Calculated properties

| crystal | symmetry | functional | remark | energy of mixing from Ti2V3Fe and Ti2Nb3Fe in the R-3m structure [meV/atom] |
|---|---|---|---|---|
| Ti2NbV2Fe | C2/m | revTPSS | doubtful: it includes the strain energy of another functional's geometry | 28.65 |